First-principles data

Task: estimate the revPBE result for a (010)-oriented surface of orthorhombic CoNiGeSi in Pmc2₁ (11.6 Å slab).
Answer: workfunction 3.88 eV

Q: What does DFT (PBEsol) give for a slab model of the (100) surface of PdNiGe₂ (roughly 9 angstroms thick, using the ordered phase's crystallographic axes, outermost nickel atoms replaced by platinum)?
A: The workfunction is 4.84 eV.

Q: What does DFT (PBE) give for a (001)-oriented surface of orthorhombic HfTi₄N₅ in Immm (15.3 Å slab)?
A: The workfunction is 3.04 eV.

Q: What does rVV10 give for a sheet of FeOCl in Pmmn (2 layers) (remark: not the ground state)?
A: The workfunction is 6.56 eV.

Q: What does DFT (PBEsol) give for the (110) surface of FeW3 in Fm-3m (8.7 Å film)?
A: The workfunction is 4.89 eV.

Q: What does r²SCAN+rVV10 give for a (101̄0)-oriented surface of hexagonal Re₃Co in P6₃/mmc (4.6 Å slab)?
A: The workfunction is 4.81 eV.

Task: estimate the DFT (PBE) result for As substituting for S in a sheet of TlGaSSe (25% As) (remark: doubtful).
Answer: workfunction 5.80 eV

Task: estimate the DFT (PBEsol) result for a (001)-oriented surface of cubic MoAl₁₂ in Im3̄ (11.3 Å slab).
Answer: workfunction 4.10 eV